Simulation summary

At the HSE06 hybrid DFT level, BaZnGe2O6 (R-3) (remark: doubtful) shows a hole mass (harmonic mean over directions) of 1.952 m_e.
According to rev-vdW-DF2, α-elemental nitrogen (Pa-3) (strained +1.5% in shear between [001] and [110]) (remark: doubtful) has a hole mass (harmonic mean over directions) of 7.236 m_e.
At the GLLB-SC level, Sr2SiGeH12 (R-3m) (biaxially strained by +1.2% in the (0001) plane) shows a hole mass (harmonic mean over directions) of 0.962 m_e.
At the TPSS level, K2CaI4 (I4/mmm) shows a hole mass (harmonic mean over directions) of 1.527 m_e.
According to r2SCAN meta-GGA, gallium(III) phosphate (P6_222) (remark: doubtful) has a hole mass (harmonic mean over directions) of 3.382 m_e.
At the mTASK level, copper(I) dicyanamide (Cmcm) (strained +3.6% in shear between [001] and [100]) (remark: doubtful) shows a hole mass (harmonic mean over directions) of 1.331 m_e.
At the BLYP+U+D4 level, MgZn3Se4 (Cc) shows a hole mass (harmonic mean over directions) of 0.350 m_e and an energy relative to the Cm order with 42% unlike pairs of -0.628 meV/atom.
According to GLLB-SC, In5AlP6 (Pm) (biaxially strained by +0.75% in the (010) plane) has a hole mass (harmonic mean over directions) of 0.235 m_e.
At the rVV10 level, C10H6F6N2O2 (P-1) (under 4 GPa pressure) shows a hole mass (harmonic mean over directions) of 2.855 m_e.
At the DFT (PBEsol) level, Ge3Si3N8 (R3) (remark: doubtful) shows a hole mass (harmonic mean over directions) of 1.428 m_e.
At the DFT (PBEsol) level, Bi2Si3O9 (P63/m) (at 6 GPa) shows a hole mass (harmonic mean over directions) of 1.343 m_e.
At the TM level, Al2Ti2O7 (C2/c) (under 12 GPa pressure) shows a hole mass (harmonic mean over directions) of 2.249 m_e.